| crystal | symmetry | system | functional | 1D u_rms (Ge, 298 K, PBEsol) [Å] |
|---|---|---|---|---|
| magnesium aluminum germanide (MgAl₂Ge₂) | No. 164 | element: Ge | PBEsol, harmonic | 0.105 |